We ran DFT (r2SCAN) on diffusion of interstitial nitrogen in orthorhombic TiSi2 (Cmcm) (at the highest saddle for diffusion within the (010) plane, N next to 3 Si and 1 Ti) and found that its nearest N–Si separation is 1.71 Å, its nearest N–Ti separation is 2.01 Å, its d(N–nearest ideal Si site) is 1.40 Å and its N jump distance is 1.49 Å.